Calculated properties

ordered Na₀.₂₅Li₀.₇₅Br [Pm-3m]
functional: PBE+D3(BJ)
energy of mixing from NaBr and LiBr in the Fm-3m structure: 27.22 meV/atom